Q: What does r²SCAN+U+rVV10 give for MoKOCl4 (space group P21/c, #14)?
A: The per-atom electron population of the occupied K(3p) states is 6.0, the band center ε_3p − E_VBM of occupied K states is -11.63 eV, the per-atom electron population of the occupied Mo(4d) states is 3.8, the band center ε_4d − E_VBM of occupied Mo states is -3.82 eV, the per-atom electron population of the occupied O(2p) states is 4.4 and the band center ε_2p − E_VBM of occupied O states is -3.95 eV.

Task: estimate the DFT-r2SCAN result for Al3Pt2PdZr3 (space group P-62m, #189).
Answer: elastic tensor component C11 255 GPa, elastic tensor component C12 98.0 GPa, elastic tensor component C13 135 GPa, elastic tensor component C33 200 GPa and elastic tensor component C44 94.1 GPa